Task: estimate the r2SCAN on r2SCAN+rVV10 geometries result for a surface C atom (bonded to 3 H, and to Cl of the adsorbate; 1.3 Å below the adsorbate-free surface's top heavy atom) beside reacted Cl2 (split into CH3Cl (with CH3 from the slab, with no bond to the surface) and Cl (on Si)) on α-cristobalite SiO2(101) with OSiMe3 and OH coverages of 2.4 and 2.4 nm⁻² (θ = 0.61 nm⁻²) (remark: one of several forms of this termination; other products may be lower).
Answer: Bader charge on C in the ground state 0.06 e and Bader charge on core-ionised C, counting the hole's positive charge -0.93 e